{"formula": "WVSTe₃", "sg": "P3m1, #156", "case": "AFM, alternating (0001) planes", "xc": "DFT (LDA)", "magnetic moment [μB/atom]": 0.01}
{"formula": "Ba₂FeIr₄Ge₃", "sg": "P4̄m2, #115", "xc": "DFT (LDA)", "magnetic moment [μB/atom]": 0.36}